crystal, space group, theory, density [g/cm³], cohesive energy [eV/atom], states at Fermi level [per eV per atom]
TiNb2Re, No. 225, DFT (r2SCAN), 10.50, 6.48, 0.866